{"compound": "monoclinic silicon ditelluride", "space_group": "#14", "method": "HSE06 with spin–orbit coupling", "Seebeck coefficient at zero doping and T = 600 K [μV/K]": -150, "Seebeck coefficient at zero doping and T = 900 K [μV/K]": -170}
{"compound": "monoclinic Ba3Ca2Si2N6", "space_group": "#15", "system": "at 600 K", "method": "r²SCAN", "κ_L along a in a single 100 nm grain [W/mK]": 1.4, "phonon thermal conductivity in the b direction inside one 100 nm grain [W/mK]": 1.2, "phonon thermal conductivity in the c direction inside one 100 nm grain [W/mK]": 1.4}